First-principles data

Task: estimate the a hydrogen-like model (on r2SCAN's band mass) result for the H interstitial in Rb2GeTe3O12 (R-3m) (remark: a hydrogen-like estimate).
Answer: deepest defect level from the nearest band edge (DD-RSH-CAM) 0.03 eV and DD-RSH-CAM donor level of H_i below the conduction band minimum 0.03 eV